First-principles data

compound, case, theory, remark, Cl-Mg distance at the transition state (a bond that the reaction forms) [Å], Ge-F distance at the transition state (a bond that the reaction forms) [Å], Ge-Cl distance at the transition state (a bond that the reaction breaks) [Å], "F-Mg distance at the transition state (a bond that the reaction breaks, shorter of two) [Å]", "F-Mg distance at the transition state (a bond that the reaction breaks, longer of two) [Å]", lower bound on the transition state's imaginary frequency [cm-1]
(110) MgF2 surface, "ligand transfer F* + GeCl4 → Cl* + GeFCl3, which hands Cl to a top Mg atom (originally bonded to 5 F), 1.58 nm^2 surface supercell", r²SCAN+rVV10, the saddle covers only part of the step, 2.67, 2.17, 2.26, 2.01, 2.02, 33